Computed values

Task: estimate the HSE06 result for neutral H_i in Cu2Si (P-62m, hexagonal) (supercell size: 27 atoms).
Answer: density of states within about 0.4 eV of the Fermi level 0.198 states/eV per atom

Q: What does HSE06+D3(BJ) give for a sheet of W3Mo2S6Se4 (Cm) (2 layers)?
A: The calculated smallest direct gap is 2.083 eV.

Q: What does r2SCAN give for Sr4Ca2Pt3Li3 (P1, triclinic)?
A: The volume is 31.1 Å³ per atom.

Q: What does r2SCAN give for RbLi2SbBr6 (R-3, rhombohedral)?
A: The hole mass (harmonic mean over directions) is 2.742 m_e.

Task: estimate the r2SCAN+SOC result for Sr_Ba in Ba2Zn3In4Sn (P-4m2, tetragonal) (x_Sr = 25%) (remark: doubtful: the k-mesh, or the interpolation on it, may be too coarse).
Answer: density of states within about 0.4 eV of the Fermi level 0.329 states/eV per atom

Q: What does HSE03 give for RbScF2Cl2 (P4/mmm, tetragonal)?
A: The volume is 23.6 Å³ per atom.

Q: What does vdW-DF-cx give for neutral V_Pt in Zr2PtGe2 (P4/mbm, tetragonal) (supercell size: 30 atoms) (remark: doubtful: the average over energy may be far from the value at the Fermi level itself, and can even change the other way)?
A: The density of states within about 0.4 eV of the Fermi level is 0.539 states/eV per atom.

Q: What does HSE06 give for the (110) face of half-Heusler YbPtSb (6.9 Å thick film)?
A: The calculated band gap is 0.00 eV.

Task: estimate the PET-OMat-S (machine-learned potential) result for CrPd5Au6 (Immm, orthorhombic) (remark: not the ground state).
Answer: volume 16.5 Å³ per atom

Q: What does PET-OMAD-S (machine-learned potential) give for TaRu3Ge2 (P4/mmm)?
A: The volume is 14.1 Å³ per atom.

Q: What does HSE06 give for the (010) face of PtSeTe (P2_1/m, monoclinic) (9.8 Å thick film)?
A: The calculated band gap is 0.00 eV.

Q: What does r2SCAN give for Ti2Ge (P4/nmm, tetragonal)?
A: The density of states within about 0.4 eV of the Fermi level is 0.851 states/eV per atom.

Task: estimate the r2SCAN+SOC result for the (0001) surface of AgCu2 (P3112) (13.0 Å film).
Answer: density of states within about 0.2 eV of the Fermi level 0.312 states/eV per atom

Q: What does r2SCAN+D3(BJ) give for a sheet of InGaSSe2 (R3m) (1 layer)?
A: The mean distance to the nearest neighbour is 2.425 Å, the height between the outermost atoms is 6.270 Å and the lattice constant a is 3.877 Å.

Task: estimate the r2SCAN result for the (100) face of PbSbO2I (Cmcm, orthorhombic) (5.7 Å thick film).
Answer: surface energy 0.39 J/m²

Q: What does HISS+SOC give for the (100) face of Cs2TiClBr5 (I4mm, tetragonal) (7.5 Å thick film)?
A: The calculated smallest direct gap is 3.447 eV.